Ga-Zn-O in the amorphous phase (Ga:Zn at. ratio 1:2), Zn atom (bonded to 4 O; 3.45 Å from the defect) at interstitial H (charge +1; as a hydroxyl; nearest metals Zn at 2.4 Å, Zn at 2.4 Å, Zn at 2.4 Å, Ga at 2.6 Å and Zn at 2.8 Å); r2SCAN (remark: such values missed their lab check; a learned potential made the glass; includes a lasting rearrangement of the glass; the sign means little, as η is near 1); C_Q (e²qQ/h) of ⁶⁷Zn -10.9 MHz; η (EFG) 0.98
non-crystalline SiO2 carrying 4.1 fluorine atoms per nm² of surface, O atom (bonded to C and Hf, and to Si of the surface) of intact adsorbed Hf(MeCp)2Me(OMe), adsorption density 0.69 nm⁻²; PBEsol ΔSCF on r²SCAN+rVV10 geometries (remark: its lab check passed, but had no case like this; one small patch, and a learned potential made the glass; the surface is metastable, as it has a lower form; partly dissociated, with a bond stretched by over 18%); O 1s core-level binding energy (CLBE, from the surface's pre-adsorption vacuum level, aligned to one measured peak) 538.66 eV; binding energy offset of the oxygen 1s photoemission peak from the substrate's own peak -0.11 eV
amorphous In2O3 (in cells of 150 atoms); r2SCAN (remark: a learned potential made the glass); ε_∞ 4.65; density 7.01 g/cm³
bare monoclinic ZrO2(-111), etch step Br2(g) → Br (on 1 O) + Br (on 1 Zr) (Br2 breaking its Br-Br bond), 1.33 nm² cell; RPBE//r²SCAN+rVV10 (remark: not checked against measurements; a lower path may exist); intrinsic activation barrier (referenced to the adsorbed reactants) 0.54 eV; E_TS (relative to separated reactants) 0.52 eV; backward activation energy E_a,b 0.11 eV
IrSi (Pnma), vacancy-assisted Pd migration, at an Ir lattice site with a paired Ir vacancy, cell axes ordered b < a < c; optB86b-vdW on r²SCAN geometries (remark: the same calculation in r2SCAN missed its lab check; an upper bound); diffusion activation energy at constant vacancy concentration 2.88 eV
amorphous In-Zn oxide (In:Zn = 1:3), Zn atom (with a share of the trapped electrons; neighbours O at 1.92 and 1.94 Å; nearest metal Zn at 2.39 Å; 1.74 Å from the defect) at an O vacancy with one H 3.9 Å away (charge -1; as H on metal; the missing O was bonded to 1 In and 3 Zn; the metals nearest to the vacant site are Zn at 1.5 Å, Zn at 1.7 Å, Zn at 1.8 Å, Zn at 2.6 Å and Zn at 2.9 Å); r2SCAN (remark: such values missed their lab check; a learned potential made the glass; metals trap two of the electrons, and in HSE06 such forms are almost never as stable as charge +1); C_Q (e²qQ/h) of ⁶⁷Zn 44.2 MHz; η (EFG) 0.23
alpha-Al2O3, Ag interstitial (Ag_i), charge-state-specific ground-state geometry; DD-r²SCAN (remark: the supercell may bias an open shell's anisotropy; not checked against measurements); dE_f/dε_∥ ((001) biaxial strain, tension positive, charge state +2, E_F = E_VBM) -182 meV/%; lowest slope of formation energy vs. tensile strain among defect orientations, uniaxial stress along [100], charge +2, Fermi level at the valence band maximum -93 meV/%; max ∂E_form/∂ε for [100] uniaxial stress, tension positive, maximum taken over orientations, charge state q = +2, ε_F = VBM -50 meV/%
N2 adsorbed on bare hexagonal La2O3(0001), adsorbed as the whole molecule, 0.83 per square nanometre; r²SCAN+rVV10; E_ads (negative for stable adsorption) -0.21 eV
In-Ga-O in the amorphous phase (In:Ga at. ratio 1:2), O atom (bonded to 2 In and 2 Ga; 3.68 Å from the defect) at interstitial H (charge -1; as a hydroxyl; nearest metals Ga at 2.4 Å, Ga at 2.5 Å, Ga at 2.7 Å, Ga at 2.8 Å and In at 3.2 Å); LAK on r²SCAN geometries (remark: such values missed their lab check; a learned potential made the glass; it may ionize in a larger cell; metals trap two of the electrons, and in HSE06 such forms are almost never as stable as charge +1; the sign means little, as η is near 1); C_Q(¹⁷O) 3.54 MHz
β-Si3N4(0001) with 6.0 NH2 and 6.0 NH per nm², reaction N-SiH(NMe2)2* + NH2 → N-SiH(NH2)(NMe2)* + NMe2 (ligand's substitution by a radical; following N-H* + SiH(NMe2)3 → N-SiH(NMe2)2* + HNMe2; the grafted Si is bonded to one NH of the surface), 1.50 nm² cell; transition-state theory on HSE06-D3(BJ)//r²SCAN+rVV10 with a CCSD(T) cluster correction (remark: not checked against measurements; a barrierless path may exist); base-10 logarithm of the per-site rate (s⁻¹, per free site) of barrier crossing from the gas at 1 Torr and 100 °C -1.9; base-10 logarithm of the per-site rate (s⁻¹, per free site) of barrier crossing from the gas at 1 Torr and 200 °C -1.1; base-10 logarithm of the per-site rate (s⁻¹, per free site) of barrier crossing from the gas at 1 Torr and 300 °C -0.5; base-10 logarithm of the per-site rate (s⁻¹, per free site) of barrier crossing from the gas at 1 Torr and 400 °C -0.1
amorphous In-Ga oxide (In:Ga = 1:5), Ga atom (bonded to 4 O at 1.80 to 1.85 Å), defect-free, quenched sample 8; r2SCAN (remark: such values missed their lab check; a learned potential made the glass); ⁷¹Ga quadrupole coupling constant (C_Q) -10.6 MHz; η (EFG) 0.64
ordered Hf0.5Zr0.5O2 (Pc), La-Y pair (La_Hf–Y_Zr), polar orthorhombic phase, Hf and Zr in alternate (001) planes, charge -1, spin 1/2, about C1 symmetry, nucleus: Zr with 7 O at 2.04 to 2.22 Å, 3.19 Å from the atom with the most spin; HSE06 (remark: this charge is never the stable one; the defect's images may have set the spin's place; the isotropic part is numerically unsure by about 3 MHz; the isotropic part lacks core polarization); zirconium-91 principal hyperfine coupling (smallest in magnitude) 5.10 MHz; ⁹¹Zr principal hyperfine coupling constant of intermediate magnitude 5.80 MHz; ⁹¹Zr principal hyperfine coupling constant of largest magnitude 6.41 MHz